r2SCAN with half a core hole run on a-InGaZnO (In:Ga:Zn = 5:1:6), O atom (neighbours Zn at 1.94 Å (which has 4 O), Zn at 2.08 Å (5 O), In at 2.12 Å (6 O)), quenched sample no. 7, free of defects, convolved with a 1 eV broadening function, energies calibrated on the observed peak of ZnO (remark: not checked against measurements; a learned potential made the glass) finished: peak cross-section of the O K-edge absorption (1st of 5 peaks) = 1.25 Mb, peak cross-section of the O K-edge absorption (2nd of 5 peaks) = 0.82 Mb, peak cross-section of the O K-edge absorption (3rd of 5 peaks) = 0.79 Mb, peak cross-section of the O K-edge absorption (4th of 5 peaks) = 0.45 Mb, peak cross-section of the O K-edge absorption (5th of 5 peaks) = 0.46 Mb
harmonic transition-state theory on r2SCAN+rVV10//rev-vdW-DF2 run on dissociation of adsorbed ZrF4 into ZrF3* and F* on Al-terminated ZrAl3(110) (D0₂₃ structure) (remark: the same calculation in rev-vdW-DF2 missed its lab check on barriers) finished: log10 of the forward rate constant in s⁻¹ (200 °C) = 1.0, log10 of the forward rate constant in s⁻¹ (300 °C) = 3.3, log10 of the forward rate constant in s⁻¹ (400 °C) = 4.9, log10 of the backward rate constant in s⁻¹ (300 °C, per site at unit coverages) = 9.1, log10 of the reaction probability per collision from the gas (300 °C) = 0.0